First-principles data

Q: What does optB88-vdW//rev-vdW-DF2 give for cleavage of SiHCl3* into SiCl3* + H* on a Mo3Si(110) slab terminated by Si and pre-covered by 3.7 N(CH3)2 per nm² (lateral cell area: 1.35 nm²) (remark: the same calculation in rev-vdW-DF2 missed its lab check on clean surfaces' barriers; the layer rearranges into a higher form than its reference, and a lower one may exist; the search may have missed a lower arrangement of the layer; it binds differently on the clean surface; the clean surface's value is doubtful)?
A: The transition-state energy relative to that on the clean surface, both referenced to the gas phase is 0.60 eV.

Task: estimate the rev-vdW-DF2 result for HCHO* → CH2* + O* on Ru(0001) precovered with 1.3 cod nm⁻² (1.59 nm² cell, cod: 1,5-cyclooctadiene) (remark: this method missed its lab check on clean surfaces' barriers; the clean surface's cell may differ in width).
Answer: transition-state energy relative to that on the clean surface, both referenced to the gas phase -0.01 eV

Task: estimate the r2SCAN+rVV10//rev-vdW-DF2 result for dissociation of adsorbed Mo((CH3)3CN)2(N(CH3)2)2 into Mo((CH3)3CN)(N(CH3)2)2 and (CH3)3CN, both adsorbed, on molybdenum (321) precovered by 16.2 B atoms per square nanometre (lateral cell area: 1.67 nm²) (remark: the same calculation in rev-vdW-DF2 missed its lab check on clean surfaces' barriers; the barrier may be far too high, as the path may not begin at the reactant's lowest pose; the surface itself rearranges; only an estimate, as no saddle converged; the clean surface's value is doubtful).
Answer: transition-state energy relative to that on the clean surface, both referenced to the gas phase 1.69 eV

Q: What does r2SCAN+rVV10//rev-vdW-DF2 give for the reaction Mo(N(CH3)2)4* → Mo(CH3NCH2)(N(CH3)2)3* + H* on Si-terminated tetragonal MoSi2(112) precovered with 4.8 CH3 per nm² (lateral cell area: 1.65 nm²) (remark: the same calculation in rev-vdW-DF2 missed its lab check on clean surfaces' barriers; the barrier may be too high, as the path starts above the reactants' lowest state; the clean surface was searched harder than the layer; it binds differently on the clean surface)?
A: The transition-state energy relative to that on the clean surface, both referenced to the gas phase is 3.37 eV.

Task: estimate the rev-vdW-DF2 result for WO2Cl2(ads) → WOCl2(ads) + O(ads) on WSi2(112) (tetragonal, Si termination, W precoverage 18.5 nm⁻²) (lateral cell area: 1.24 nm²) (remark: this method missed its lab check on clean surfaces' barriers; the barrier may be too high, as the path starts above the reactants' lowest state; the surface itself rearranges; the layer is metastable; only an estimate, as no saddle converged; the clean surface's value is doubtful; further bonds break past the saddle).
Answer: transition-state energy relative to that on the clean surface, both referenced to the gas phase -4.73 eV

Q: What does RPBE//rev-vdW-DF2 give for AlH(CH3)2* → Al(CH3)2* + H*, Al/Ni-terminated NiAl(110), 3.0 Me-amd nm⁻² precoverage (1.64 nm² cell, Me-amd: N,N'-dimethylacetamidinate) (remark: the clean surface's cell may differ in width; the top lies below the separated reactants or products)?
A: The transition-state energy relative to that on the clean surface, both referenced to the gas phase is 2.47 eV.

Task: estimate the RPBE//rev-vdW-DF2 result for the reaction Ir(hfac)(CO)2* → Ir(CO)2* + hfac* on Ir(111) precovered with 1.2 hfac per nm² (1.61 nm² cell, hfac: hexafluoroacetylacetonate) (remark: the barrier may be too high, as the path starts above the reactants' lowest state; DFT didn't follow the whole path; the clean surface's value is doubtful; it binds differently on the clean surface).
Answer: transition-state energy relative to that on the clean surface, both referenced to the gas phase 1.55 eV

Task: estimate the RPBE//rev-vdW-DF2 result for the reaction C2H2* → CHC* + H* on Ni-terminated δ-Ni2Si(100) (axes b < a < c) precovered with 19.1 Si per nm² (1.05 nm² cell) (remark: the surface itself rearranges; only an estimate, as no saddle converged).
Answer: transition-state energy relative to that on the clean surface, both referenced to the gas phase -0.13 eV

Task: estimate the rev-vdW-DF2 result for the reaction Pt(CH3)3(Cp)* → Pt(CH3)2(Cp)* + CH3* on Si-terminated PtSi(011) (axes b < a < c) precovered with 3.8 N(CH3)2 per nm² (lateral cell area: 1.58 nm²) (remark: this method missed its lab check on clean surfaces' barriers; it binds differently on the clean surface).
Answer: transition-state energy relative to that on the clean surface, both referenced to the gas phase 0.91 eV

Task: estimate the r2SCAN+rVV10//rev-vdW-DF2 result for CH3CH(CH3)OH* → CH3CH(CH2)OH* + H* on acac-precovered Rh(111) (1.9 acac/nm²) (1.57 nm² cell, acac: acetylacetonate) (remark: the same calculation in rev-vdW-DF2 missed its lab check on clean surfaces' barriers; the slab's lower magnetic state isn't used; the clean surface's cell may differ in width).
Answer: transition-state energy relative to that on the clean surface, both referenced to the gas phase -0.14 eV

Q: What does r2SCAN+rVV10//rev-vdW-DF2 give for cleavage of SiH2Cl2* into SiH2Cl* + Cl* on a CoSi2(111) slab terminated by Si and pre-covered by 1.3 diisopropylacetamidinate per nm² (1.49 nm² cell, iPr-amd: N,N'-diisopropylacetamidinate) (remark: the same calculation in rev-vdW-DF2 missed its lab check on clean surfaces' barriers; the clean surface was searched harder than the layer; the clean surface's cell may differ in width)?
A: The transition-state energy relative to that on the clean surface, both referenced to the gas phase is 0.07 eV.

Task: estimate the optB88-vdW//rev-vdW-DF2 result for the reaction CoH(PF3)4* → Co(PF3)4* + H* on Co/Si-terminated CoSi(100) precovered with 2.6 PF3 per nm² (1.56 nm² cell) (remark: the same calculation in rev-vdW-DF2 missed its lab check on clean surfaces' barriers; the clean surface's value is doubtful).
Answer: transition-state energy relative to that on the clean surface, both referenced to the gas phase 0.19 eV

Task: estimate the r2SCAN+rVV10//rev-vdW-DF2 result for the reaction SiCl4* → SiCl3* + Cl* on Si-terminated C54-TiSi2(111) precovered with 3.3 (Cp) per nm² (lateral cell area: 1.82 nm²) (remark: the same calculation in rev-vdW-DF2 missed its lab check on clean surfaces' barriers; the clean surface's cell may differ in width).
Answer: transition-state energy relative to that on the clean surface, both referenced to the gas phase 0.64 eV

Q: What does optB88-vdW//rev-vdW-DF2 give for the reaction Si2Cl6* → 2 SiCl3* on Si-terminated TaSi2(10-12) precovered with 5.2 I per nm² (1.53 nm² cell) (remark: the same calculation in rev-vdW-DF2 missed its lab check on clean surfaces' barriers; only an estimate, as no saddle converged; it binds differently on the clean surface)?
A: The transition-state energy relative to that on the clean surface, both referenced to the gas phase is 1.42 eV.

Q: What does r2SCAN+rVV10//rev-vdW-DF2 give for the reaction Al(CH3)2Cl* → Al(CH3)2* + Cl* on Al-terminated θ-CuAl2(001) precovered with 1.1 iPr-amd per nm² (1.83 nm² cell, iPr-amd: N,N'-diisopropylacetamidinate) (remark: the same calculation in rev-vdW-DF2 missed its lab check on clean surfaces' barriers; the clean surface's cell may differ in width)?
A: The transition-state energy relative to that on the clean surface, both referenced to the gas phase is -0.17 eV.

Task: estimate the rev-vdW-DF2 result for the reaction CO2* → CO* + O* on Ni/Si-terminated NiSi(111) precovered with 8.6 CO per nm² (1.16 nm² cell) (remark: this method missed its lab check on clean surfaces' barriers).
Answer: transition-state energy relative to that on the clean surface, both referenced to the gas phase 0.36 eV

Q: What does rev-vdW-DF2 give for Cl transfer to the surface (NbCl5* → NbCl4* + Cl*) on the Si-terminated NbSi2(10-12) slab with a preadsorbed Nb layer of 16.9 atoms nm⁻² (lateral cell area: 1.53 nm²) (remark: this method missed its lab check on clean surfaces' barriers; the surface itself rearranges; counts from the reactant's rearranged layer; the top may be too high, as its layer is in a higher form than the reactant's; the layer is metastable; only an estimate, as no saddle converged; the clean surface's value is doubtful)?
A: The transition-state energy relative to that on the clean surface, both referenced to the gas phase is -4.53 eV.

Q: What does RPBE//rev-vdW-DF2 give for the reaction Ru(tmm)(CO)3* → Ru(tmm)(CO)2* + CO* on Al-terminated RuAl(100) precovered with 1.9 tmm per nm² (1.61 nm² cell, tmm: trimethylenemethane) (remark: it binds differently on the clean surface)?
A: The transition-state energy relative to that on the clean surface, both referenced to the gas phase is 0.38 eV.

Task: estimate the optB88-vdW//rev-vdW-DF2 result for the reaction Al(CH3)* → Al* + CH3* on Al-terminated Al3Ti(110) precovered with 10.7 C per nm² (lateral cell area: 1.4 nm²) (remark: the same calculation in rev-vdW-DF2 missed its lab check on clean surfaces' barriers; the layer has a lower arrangement that the search missed; the saddle has no imaginary mode on a rigid slab; the surface itself rearranges; may include a further rebuilding of the surface).
Answer: transition-state energy relative to that on the clean surface, both referenced to the gas phase -1.64 eV